HSE06 hybrid DFT gives Si on Hf's site next to a vacancy of O in HfO2 in Pca21 (charge -1, spin 1/2, on the O site with 3 Hf at a mean 2.10 Å, about C1 symmetry, nucleus: O with 1 Si at 1.74 Å and 2 Hf at 2.07 to 2.20 Å, 1.74 Å from the atom with the most spin) (remark: the electron may be partly the host's own) a p-orbital spin population in the atom's PAW sphere of 0.016 electrons. HSE06 hybrid DFT gives a boron-site vacancy complexed with a nitrogen-on-boron antisite defect in h-BN in #194 (at the measured lattice, charge -2, spin 1/2, about C1 symmetry, nucleus: N with 1 N at 1.42 Å and 2 B at 1.44 to 1.47 Å, 1.42 Å from the atom with the most spin) a p-orbital spin population in the atom's PAW sphere of 0.011 electrons. HSE06 hybrid DFT gives silicon on the zirconium site complexed with aluminum on the zirconium site in m-ZrO2 (charge 0, spin 1/2, about C1 symmetry, nucleus: O with 1 O at 2.12 Å and 3 Zr at 2.16 to 2.22 Å, with the most spin) (remark: a lower, rearranged state exists) a p-orbital spin population in the atom's PAW sphere of 0.488 electrons. HSE06 hybrid DFT gives zinc on the aluminum site complexed with titanium on the aluminum site in wurtzite AlN in #186 (charge +1, spin 1/2, about Cs symmetry, nucleus: N with 4 Al at 1.89 to 1.90 Å, 2.93 Å from the atom with the most spin) a p-orbital spin population in the atom's PAW sphere of 0.036 electrons. HSE06 hybrid DFT predicts that zinc on the germanium site in tetragonal GeO2 (charge +1, spin 3/2, about C2h symmetry, nucleus: O with 3 Ge at 1.88 to 1.90 Å, 4.8 Å from the atom with the most spin, mean of 2 alike) has a p-orbital spin population in the atom's PAW sphere of 0.026 electrons. HSE06 hybrid DFT predicts that cadmium on the aluminum site in corundum (Al2O3) (charge 0, spin 1/2, about C1 symmetry, nucleus: O with 3 Al at 1.81 to 1.92 Å and 1 Cd at 2.05 Å, 2.81 Å from the atom with the most spin) has a p-orbital spin population in the atom's PAW sphere of 0.055 electrons. HSE06 hybrid DFT predicts that Fe on Ga's site next to S on O's site in beta-Ga2O3 in C2/m (charge +2, spin 5/2, on the O site with 3 Ga at a mean 1.91 Å and the Ga site with 6 O at a mean 2.00 Å, about C1 symmetry, nucleus: O with 2 Ga at 1.85 to 1.87 Å and 1 Fe at 1.94 Å, 1.94 Å from the atom with the most spin) has a p-orbital spin population in the atom's PAW sphere of 0.093 electrons. HSE06 hybrid DFT predicts that calcium on the gallium site complexed with calcium on the gallium site in wurtzite GaN (charge -1, spin 1/2, about Cs symmetry, nucleus: N with 2 Ga at 1.91 Å and 2 Ca at 2.24 to 2.29 Å, with the most spin) has a p-orbital spin population in the atom's PAW sphere of 0.525 electrons. HSE06 hybrid DFT predicts that iridium on the indium site in bixbyite In2O3 in #206 (charge +2, spin 1, on the In site with 6 O at a mean 2.18 Å, about Ci symmetry, nucleus: O with 1 Ir at 1.91 Å and 3 In at 2.27 to 2.40 Å, 1.91 Å from the atom with the most spin, mean of 2 alike) has a p-orbital spin population in the atom's PAW sphere of 0.174 electrons. HSE06 hybrid DFT gives La on Zr's site next to W on Hf's site in HfZrO4 in Pc (polar orthorhombic phase, Hf and Zr in alternate (001) planes, charge -1, spin 1, about C1 symmetry, nucleus: O with 1 W at 2.06 Å, 1 Hf at 2.15 Å and 1 Zr at 2.17 Å, 2.06 Å from the atom with the most spin) a p-orbital spin population in the atom's PAW sphere of 0.015 electrons.